First-principles data

r2SCAN meta-GGA run on trititanium pentoxide [C2/m, No. 12], nonmagnetic calculation finished: formation energy per atom = -3.2 eV per atom; vs experiment: Ti3O5 (C2/m): formation enthalpy = -2459.4 kJ/mol (298 K)
r2SCAN+rVV10 run on InSbS [C2/m, No. 12] finished: formation energy per atom = -0.4 eV per atom
r2SCAN+U run on lithium nickel titanium oxide Li2Ni3TiO8 [P212121, No. 19] finished: formation energy per atom = -1.7 eV per atom
r2SCAN meta-GGA run on WTe9O30 [R-3, No. 148] finished: formation energy per atom = -1.1 eV per atom